Computed values

Zr (P63/mmc), Al migration by the vacancy mechanism, on Zr's site, paired with a vacancy of Zr; PBEsol on r2SCAN geometries (remark: not checked against measurements); Em in the (001) plane 1.07 eV; upper bound on the barrier to 3D long-range migration, Em 1.13 eV; highest saddle-point energy for solute jumps, relative to the most stable solute–vacancy pair 1.07 eV; vacancy–solute binding energy, positive for attraction -0.01 eV
diamond cubic silicon (Fd-3m, No. 227), N–Sn complex (N_i–Sn_Si), lowest-energy configuration for each charge state; hybrid DFT (HSE06); V_rel (q = 0) 16.2 Å^3; lowest (most negative or least positive) strain derivative of the formation energy among defect orientations, (001) biaxial tension, q = 0 -213 meV/%; largest (most positive or least negative) strain derivative of the formation energy among defect orientations, (001) biaxial tension, q = 0 51 meV/%; dE_f/dε for uniaxial stress ∥ [110] (ε > 0 in tension, q = 0, min. over orientations) -106 meV/%; rate of change of the formation energy with uniaxial-stress tensile strain along [110], q = 0, highest value over orientations 92 meV/%